Computed values

Crystal  Case  Method  Remark  Result
non-crystalline In–Ga–Zn oxide with [In]:[Ga]:[Zn] = 2:1:2  In atom (bonded to 5 O; 3.98 Å from the defect) at an O vacancy (charge 0; the missing O was bonded to 3 In; nearest metals In at 1.8 Å, In at 1.9 Å, In at 2.5 Å, In at 3.2 Å and Zn at 3.5 Å)  r²SCAN  such values missed their lab check, which had only other elements; a learned potential made the glass  nuclear quadrupole interaction constant C_Q(¹¹⁵In) -262 MHz; EFG tensor asymmetry 0.73
non-crystalline In–Ga–Zn oxide with [In]:[Ga]:[Zn] = 2:1:1  In atom (bonded to 5 O at 2.04 to 2.45 Å), undefected host, quenched structure no. 3  r2SCAN with semicore states  such values missed their lab check, which had only other elements; a learned potential made the glass; the sign means little, as η is near 1  nuclear quadrupole interaction constant C_Q(¹¹⁵In) -217 MHz
non-crystalline InGaZnO₄ formed by cooling at 3 kelvin per picosecond  In atom (bonded to 5 O; 3.98 Å from the defect) at an O vacancy holding one H (charge -1; as H on metal; the missing O was bonded to 2 In, 1 Ga and 1 Zn; nearest metals In at 1.3 Å, In at 2.1 Å, Ga at 2.3 Å, Zn at 2.7 Å and Ga at 3.4 Å)  HSE06 on r2SCAN geometries  such values missed their lab check, which had only other elements; a learned potential made the glass; metals trap two of the electrons, and in HSE06 such forms are almost never as stable as charge +1  nuclear quadrupole interaction constant C_Q(¹¹⁵In) 382 MHz
non-crystalline In–Ga–Zn oxide with [In]:[Ga]:[Zn] = 5:1:6  In atom (bonded to 5 O; to 6 O without the defect; 2.27 Å from the defect) at an O vacancy holding one H (charge +1; as H on metal; the missing O was bonded to 4 In; nearest metals In at 1.9 Å, In at 2.3 Å, In at 2.3 Å, In at 2.4 Å and In at 3.8 Å)  HSE06 on r2SCAN geometries  such values missed their lab check, which had only other elements; a learned potential made the glass  nuclear quadrupole interaction constant C_Q(¹¹⁵In) 192 MHz
non-crystalline In–Ga–Zn oxide with [In]:[Ga]:[Zn] = 1:2:1  In atom (bonded to 6 O; 2.94 Å from the defect) at interstitial H (charge +1; as a hydroxyl; nearest metals Ga at 2.4 Å, In at 2.6 Å, In at 2.7 Å, In at 2.9 Å and In at 3.0 Å)  r²SCAN  such values missed their lab check, which had only other elements; a learned potential made the glass  nuclear quadrupole interaction constant C_Q(¹¹⁵In) -112 MHz; EFG tensor asymmetry 0.22
non-crystalline In–Ga–Zn oxide with [In]:[Ga]:[Zn] = 4:2:3  In atom (bonded to 5 O and 1 H; to 5 O without the defect; 1.87 Å from the defect) at interstitial H (charge -1; as H on metal; nearest metals Zn at 1.8 Å, In at 1.9 Å, Zn at 3.0 Å, Zn at 3.1 Å and In at 3.2 Å)  r²SCAN  such values missed their lab check, which had only other elements; a learned potential made the glass; usually not the lowest form at this charge  nuclear quadrupole interaction constant C_Q(¹¹⁵In) 113 MHz; EFG tensor asymmetry 0.72
amorphous In-Zn-O with In:Zn = 2:1  In atom (bonded to 6 O; 3.68 Å from the defect) at an O vacancy holding two H (charge 0; as two H on metals; the missing O was bonded to 4 In; nearest metals In at 2.1 Å, In at 2.2 Å, In at 2.7 Å, In at 3.0 Å and In at 3.5 Å)  HSE06 on r2SCAN geometries  such values missed their lab check, which had only other elements; a learned potential made the glass; the structure isn't a minimum in HSE06  nuclear quadrupole interaction constant C_Q(¹¹⁵In) -78 MHz
amorphous In-Ga-Zn oxide (In:Ga:Zn = 3:1:2)  In atom (bonded to 5 O at 2.07 to 2.28 Å), defect-free, quenched sample 4  LAK on r2SCAN geometries  such values missed their lab check, which had only other elements; a learned potential made the glass  nuclear quadrupole interaction constant C_Q(¹¹⁵In) -294 MHz
amorphous In-Ga-O with In:Ga = 3:1  In atom (bonded to 5 O; to 6 O without the defect; 3.42 Å from the defect) at an O vacancy (charge +2; the missing O was bonded to 4 In; nearest metals In at 2.0 Å, In at 2.2 Å, In at 2.3 Å, In at 3.0 Å and Ga at 3.2 Å)  HSE06 on r2SCAN geometries  such values missed their lab check, which had only other elements; a learned potential made the glass  nuclear quadrupole interaction constant C_Q(¹¹⁵In) 171 MHz
non-crystalline In–Ga–Zn oxide with [In]:[Ga]:[Zn] = 1:1:2  In atom (bonded to 6 O at 2.06 to 2.49 Å), undefected host, quenched structure no. 2  r2SCAN with semicore states  such values missed their lab check, which had only other elements; a learned potential made the glass  nuclear quadrupole interaction constant C_Q(¹¹⁵In) 417 MHz
amorphous In-Ga-Zn oxide (In:Ga:Zn = 4:1:1)  In atom (bonded to 6 O; 3.62 Å from the defect) at an O vacancy holding two H (charge 0; as two H on metals; the missing O was bonded to 2 In, 1 Ga and 1 Zn; nearest metals Ga at 2.0 Å, In at 2.4 Å, Zn at 2.4 Å, In at 2.5 Å and In at 3.2 Å)  LAK on r2SCAN geometries  such values missed their lab check, which had only other elements; a learned potential made the glass  nuclear quadrupole interaction constant C_Q(¹¹⁵In) 63 MHz
amorphous In-Ga-O with In:Ga = 1:1  In atom (bonded to 6 O; to 5 O without the defect; 2.72 Å from the defect) at interstitial H (charge +1; as a hydroxyl; nearest metals In at 2.7 Å, In at 2.7 Å, In at 2.7 Å, Ga at 3.0 Å and In at 3.3 Å)  r²SCAN  such values missed their lab check, which had only other elements; a learned potential made the glass; the sign means little, as η is near 1  nuclear quadrupole interaction constant C_Q(¹¹⁵In) 171 MHz; EFG tensor asymmetry 0.98